{"formula": "CsAgZrTe3", "sg": "Cmcm", "xc": "GGA-PBE", "heat of formation [eV/atom]": -0.79}
{"formula": "TaV2C2P", "sg": "P63/mmc", "xc": "r²SCAN", "shear modulus G [GPa]": 176, "Young modulus [GPa]": 427}
{"formula": "Bi2HgF8", "sg": "R-3m", "xc": "r²SCAN", "cell volume per atom [Å³/atom]": 13.4}
{"formula": "monoclinic Cr3Se4", "sg": "C2/m", "xc": "GGA-PBE", "maximum on-site magnetic moment [μB]": 3.07, "net magnetization [T]": 0.00, "Fermi-level spin polarization magnitude [%]": 0.0, "FM stabilisation energy against the most favourable competing order [meV per magnetic atom]": -27, "observed": "ordered moment = 4 μB (for Cr, 4.2 K, Cr I site)"}
{"formula": "tetragonal ScBeP", "sg": "I4_1md", "xc": "r²SCAN", "heat of formation [eV/atom]": -1.06}
{"formula": "cubic Sr6SbAsN2", "sg": "Fm-3m", "case": "without spin polarization", "xc": "r²SCAN+rVV10", "shear modulus G [GPa]": 43.4, "Young modulus [GPa]": 102}
{"formula": "monoclinic Li4ZrTiO6", "sg": "P2/c", "xc": "G0W0 with the Bethe-Salpeter equation (from r²SCAN)", "calculated Eg^opt (G0W0+BSE) [eV]": 4.26, "lowest direct excitonic transition energy from G₀W₀ and the Bethe–Salpeter equation [eV]": 4.26, "calculated excitonic binding energy entering the optical bandgap [eV]": 0.74}
{"formula": "EuIr2", "sg": "Fd-3m", "xc": "GGA-PBE", "density [g/cc]": 15.90, "formation energy ΔEcp relative to the most competing phases [meV per atom]": -164, "atomisation energy per atom [eV/atom]": 6.07, "electronic density of states at the Fermi level N(EF) [per eV per atom]": 1.76}